Formula & Symmetry & Case & Theory & Remark & Result \\
\hline
thermal ALD of IrAl on Al/Ir-terminated IrAl(110) from Ir(EtCp)(cod), then AlCl3, then H2 & - & doses: 10 Pa for 2 s then 100 Pa for 10 s then 100 Pa for 10 s, with 5 s purges, cod: 1,5-cyclooctadiene & a mean-field microkinetic model on r2SCAN+rVV10//rev-vdW-DF2 (worse than guessing on published processes) & this model missed its lab check; the model has no sink for the precursor's carbon, so any that stays limits growth; no growth of IrAl, with solid C favoured; that may be false, as this functional puts deposition too far uphill & net growth per cycle of aluminum at a deposition temperature of 400 °C 0.033 atoms/nm²; net growth per cycle of iridium at a deposition temperature of 400 °C 0.033 atoms/nm² \\
amorphous phase of In-Ga-Zn-O with 3:2:1 cation stoichiometry & - & hydroxyl's O at interstitial H (charge -1; with two electrons trapped on metals) & r2SCAN ΔSCF & a learned potential made the glass; most sites may ionize in a larger cell; some sites aren't minima in HSE06; some sites include a lasting rearrangement of the glass; most sites are probably less stable than at charge +1 & O 1s XPS BE shift variability between sites (1 SD, n = 32) 0.50 eV \\
a single Hf adatom at an A step (with a square microfacet) of Hf(0001) & - & - & GGA-PBEsol & the same calculation in r2SCAN+rVV10 missed its lab check on barriers; the search for paths was incomplete & upper-terrace surface diffusion activation energy, hop mechanism 0.033 eV; migration barrier along the step bottom, by hopping 0.689 eV; energy barrier for an adatom at the upper step edge to hop down to the lower terrace 1.784 eV; Ehrlich–Schwoebel barrier for hopping (step-descent saddle energy minus terrace saddle energy) 1.685 eV; activation energy for step descent via the exchange mechanism, starting at the upper edge 0.592 eV; Ehrlich-Schwoebel (ES) barrier, exchange mechanism, as descent saddle minus terrace saddle 0.494 eV \\
additional Cl atom in a-Ru70Ta30 & - & mean over cells, without zero-point energy & RPBE on rescaled r2SCAN geometries & not checked against measurements; a most stable site has a host atom moved to another place, and a lower one may have been missed; a learned potential made the glass & dissolution energy per atom from gaseous Cl2 at the most stable site 1.34 eV \\
La,V-codoped polar orthorhombic ZrO2 (Pca2₁) with 3.12% La and 3.12% V on the cation sites & - & stress-free, one quasi-random Zr30LaVO64 cell, single domain, axis 1 the long one and 3 along the polarization as counted from fluorite & HSE & not checked against measurements & piezoelectric tensor element e33 -1.57 C m⁻²; piezoelectric tensor element e31 -2.51 C m⁻²; piezoelectric tensor element e32 -1.78 C m⁻²; piezoelectric tensor element e15 -0.52 C m⁻²; piezoelectric tensor element e24 0.67 C m⁻² \\
HfO4Zr & Pc & Ti-Al pair (Ti_Hf–Al_Zr), polar orthorhombic phase, Hf and Zr in alternate (001) planes, charge -2, spin 1/2, about C1 symmetry, nucleus: Zr with 7 O at 2.05 to 2.23 Å, 3.4 Å from the atom with the most spin & PBEsol on HSE06 geometries & hardly checked against measurements for such a metal; the isotropic part lacks core polarization & Zr-91 spin-dipolar hyperfine constant A_dip (A∥ = A_iso + 2A_dip) 0.03 MHz \\
dissociation of adsorbed N2H4 to adsorbed NH2NH and H on Ir(111) with 3.1 preadsorbed acetylacetonate ligands per nm² & - & 1.61 nm² cell, acac: acetylacetonate & harmonic transition-state theory on optB88-vdW//rev-vdW-DF2 & the same calculation in rev-vdW-DF2 missed its lab check on clean surfaces' barriers; the layer has a lower arrangement that the search missed; the barrier may be too high, as the path starts above the reactants' lowest state; the search may have missed a lower arrangement of the layer; any barrier to entering the layer is left out & log10 of the reactive sticking coefficient at 300 °C, neglecting site blocking by the layer -0.5 \\
(001)-oriented polar orthorhombic HfO2 (space group Pca2_1) between short-circuited titanium-terminated TiN(111) electrodes & - & 8 cation planes thick, rock-salt TiN strained to fit the film, abrupt single-domain model, polarization counted from cubic fluorite & TASK on r2SCAN+rVV10 geometries & not checked against measurements & out-of-plane electric field in the film (negative when opposite to the polarization) 0.6 MV/cm \\
alpha-Al2O3 & - & Zr-Mg pair (Zr_Al–Mg_Al), charge +1, spin 1/2, about C1 symmetry, nucleus: Al with 6 O at 1.85 to 1.95 Å, 3.28 Å from the atom with the most spin & PBEsol on HSE06 geometries & - & ∫(ρ↑ − ρ↓) dV over the atom's Voronoi cell 0.000 electrons \\
AlN & - & Ta-on-Al substitution (Ta_Al), net spin 2 μB at charge 0 and 3 μB at charge -1 & r²SCAN & such energies were too low in their lab check & vertical photoionisation energy for electron release from charge state -1 1.44 eV; vertical emission energy for radiative capture of a hole by the defect in charge state -1 3.46 eV \\
oxygen vacancy near the a-La2O3/a-HfO2 interface & - & 5.4 Å into the amorphous HfO2 from interface 1, at a site bonded to 3 Hf & HSE & one site in one model; the carrier is trapped on other atoms nearby; this method missed its lab check & U_eff = E(q+1) + E(q−1) − 2E(q) at q = -1 -0.78 eV \\
reaction Ru(cymene)(tmm)* → Ru(cyclo[C(C(CH3)2)CHCHC(CH3)CHCH])(tmm)* + H* on Ru(0001) precovered with 7.5 CO per nm² & - & 1.59 nm² cell, cymene: p-cymene, tmm: trimethylenemethane & harmonic transition-state theory on r2SCAN+rVV10//rev-vdW-DF2 & the same calculation in rev-vdW-DF2 missed its lab check on clean surfaces' barriers; the barrier may be far too high, as the path may not begin at the reactant's lowest pose; may be too fast, as any rise to the separated fragments isn't counted & lg(k_fwd/s⁻¹) at 200 °C 5.6; lg(k_fwd/s⁻¹) at 300 °C 6.8; lg(k_fwd/s⁻¹) at 400 °C 7.7 \\
SiOC(CH3)(CHC(CH3)(O))* on Rh(100) & - & - & rev-vdW-DF2 & this method missed its lab check & formation energy w.r.t. CH4(g) + H2O(g) + SiH4(g) + H2(g) 1.64 eV \\
fluorinated monoclinic ZrO2(001), with 7.5 bridging F per nm² & - & etch step HBr(g) → Br (on 1 Zr) + H (on 1 O) (HBr splitting its H-Br bond, starting over Zr and O), 1.07 nm² cell & HSE06-D3(BJ)//r2SCAN+rVV10 & - & theoretical initial thin-slab band gap including surface states 5.55 eV; E_HOMO − E_vac of the slab before reaction -8.92 eV; lowest unoccupied level of the slab relative to the vacuum level before reaction -3.36 eV; theoretical band gap of the thin slab with adsorbed products, including surface states 4.12 eV \\
β-ZrF4(-111) & - & reaction Zr* + 4 F* + 4 SiBr4(g) → Zr vacancy + ZrBr4(g) + 4 SiFBr3(g) at a top Zr atom (originally bonded to 6 F), 1.80 nm² cell & RPBE//r2SCAN+rVV10 & r2SCAN+rVV10 missed its lab check on which materials etch & overall reaction energy per removed atom -0.37 eV \\
homogeneous gas-phase silylation step GeH4 + SiH2Cl2 → GeH3SiHCl2 + H2 & - & - & PBE0-D3(BJ)//ωB97X-D3(BJ) & not checked against measurements & ΔH‡ (298 K, singlet path, vs. separated reactants) 236.2 kJ/mol \\
a Si dangling bond (backed by two Si and one O) with Al in place of the Si near the interface of HfO2/SiO2 on Si(001) & - & 0.5 Å into the Si from interface 4, the lower (001) face of Si against SiO2 & r²SCAN & one site in one model; not checked against measurements & passivation reaction energy (negative if exothermic) exchanging atoms with fcc Al and Si (Fermi level at mid-gap of Si) -0.65 eV \\
a-InGaO (In:Ga = 3:1) & - & In atom (neighbours O at 2.10, 2.10, 2.22, 2.34 and 2.43 Å; H at 1.82 Å; nearest metal In at 3.23 Å; 1.82 Å from the defect) at interstitial H (charge -1; as H on metal; nearest metals In at 1.8 Å, In at 1.9 Å, Ga at 2.8 Å, In at 3.1 Å and In at 3.4 Å) & r²SCAN & not checked against measurements; a learned potential made the glass; usually not the lowest form at this charge; without the cell's charged background, about 0.2 eV higher per unit of positive charge; with the core hole its sign may differ & In 1s binding energy shift in the initial-state approximation, relative to the In mean in the pristine film 0.10 eV; initial-state indium 1s core-electron binding energy minus that of the same atom without the defect -0.03 eV \\
missing O atom near the interface of a GeO2 film on Ge(111) & - & 2.3 Å into the amorphous GeO2 from interface 1, at a site bonded to 2 Ge & HSE & one site in one model; this method missed its lab check & isotropic part of the 73Ge hyperfine tensor at the atom with the largest spin, charge state +1 -328.9 MHz \\
wurtzite GaN & P63mc & Ge on Ga's site next to interstitial F, charge 0, Cs symmetry, local vibrational mode: the 6th highest of 8 found about its light atoms, mainly a stretch of Ge-F, in a phonon gap & r²SCAN & its lab check passed, but had no case like this; further local modes may be missing & vibrational frequency in the harmonic approximation 416 cm^-1 \\
Ga interstitial near the amorphous HfO2/amorphous In3GaZn2O8 interface & - & 3.5 Å into the amorphous HfO2 from interface 1, bonded to 5 O at charge +3, bonded to 1 Hf + 3 O at charge +1 & HSE & one site in one model; one charge is only metastable; not converged with the cell's size; this method missed its lab check; includes rebonding & vertical defect level above the valence band edge of amorphous In3GaZn2O8, charge state +1 to +2 0.80 eV; E_relax after vertical transition (+1 → +2) 1.47 eV; 1D configuration coordinate offset ΔQ, charge states +2/+1 6.6 amu^½ Å \\
SiTi & Pnma & vacancy-mediated Cu diffusion, on Ti's site, paired with a vacancy of Ti, axes b < c < a & PBEsol on r2SCAN geometries & not checked against measurements & vacancy–solute binding energy, positive for attraction 0.25 eV \\
anatase TiO2(001), initially bare, in which S has replaced 5.5 O nm⁻² & - & reaction O(surface) + H2S(g) → S(surface) + H2O(g), 1.28 nm² cell & rev-vdW-DF2//r2SCAN+rVV10 & not checked against measurements; the starting surface has a lower form & mean reaction energy between 3.1 nm⁻² and this coverage 0.07 eV \\
HfO2 & Pca21 & polar orthorhombic structure, axes b < c < a, in tension along [001], other stresses relaxed & r²SCAN & - & transverse strain along [100] at 9.4% tensile strain -1.1 %; transverse strain along [100] at 9.7% tensile strain -1.1 %; transverse strain along [100] at 10% tensile strain -1.0 % \\
borosilicate glass with four B to 15 Si (modelled as Si30B8O72) & - & reaction B-O + HCl → B-Cl + H-O of one molecule with one B-O bond, at one 1.37 Å bond picked for a low product, with the attacked B bonded to 3 O, and the leaving O to 2 B at an angle of 130° to the bond & transition-state theory on r2SCAN+rVV10 & not checked against measurements; the glass is a bond-switching model; may be several orders of magnitude too high; no tunnelling or back reaction & log10 rate coefficient (s⁻¹, molecule already at the bond, 25 °C) -4.5; log10 of the reaction rate per bond in s⁻¹ at 25 °C, in equilibrium with the gas at 1 bar -4.5 \\
GaAs & F-43m & interstitial Ni at the Ga core of the 90° Shockley partial, Burgers vector 1/6⟨112⟩, line along ⟨110⟩, glide plane (111), core structure: glide set, with the double-period reconstruction, one defect per 16.0 Å of line & r²SCAN & not checked against measurements & charge transition level ε(+1/0) in the bulk, relative to the VBM 0.17 eV \\
a-InZnO (In:Zn = 1:3) & - & O atom (bonded to 1 In and 3 Zn; 3.38 Å from the defect) at an O vacancy (charge 0; the missing O was bonded to 2 In and 1 Zn; nearest metals In at 2.0 Å, In at 2.1 Å, Zn at 2.6 Å, Zn at 2.8 Å and Zn at 3.4 Å) & LAK on r2SCAN geometries & such values missed their lab check; a learned potential made the glass; it may ionize in a larger cell & oxygen-17 quadrupolar coupling C_Q 2.91 MHz \\
interstitial Sb in amorphous W36Si14N50 & - & relaxed from the largest voids, mean over sites & r²SCAN & this method missed its lab check; a learned potential made the glass; some hops end in hardly any well; other atoms move most in some hops; the glass settled further at some sites; single hops understate the barrier to diffusion & smallest single-jump activation barrier 2.09 eV; E_sol(TS) of the lowest-barrier hop, ref. bulk Sb 3.44 eV \\
Mo3Si & Pm-3n & Bi on Si's site, rich limits set by the pure elements or spontaneous vacancies, ignoring other compounds & r²SCAN & not checked against measurements & dissolution energy of Bi from bulk Bi (Mo-rich) 2.52 eV; dissolution energy of Bi from bulk Bi (Si-rich) 3.84 eV \\
CHCHCHCHC(ads) → CCHCHCHC(ads) + H(ads) on RuAl(110) with mixed Al/Ru termination & - & - & rev-vdW-DF2 & this method missed its lab check & transition-state energy relative to the adsorbed reactant 0.01 eV \\
a-InGaO (In:Ga = 1:1) & - & Ga atom (bonded to 5 O at 1.87 to 2.05 Å), defect-free, quenched sample 6 & HSE06 on r2SCAN geometries & such values missed their lab check; a learned potential made the glass & ⁷¹Ga C_Q 18.1 MHz \\
Cu3Pt & Pm-3m & mode I cleavage on (100), L12 structure & r²SCAN & this method missed its lab check; leaves out plastic flow and lattice trapping & mode I critical stress intensity factor from the Griffith criterion, minimized over crack-front directions 0.80 MPa m^0.5; Griffith fracture toughness K_Ic (max. over crack front orientations) 0.84 MPa m^0.5 \\